r2SCAN+rVV10 gives AgHg2NpO6 (P-1) a m_h* (19° from a) of 2.0 m0, an effective hole mass 6° away from the [101] direction of 3.3 m0 and a hole effective mass at 11° from the normal to the ac plane of 3.6 m0.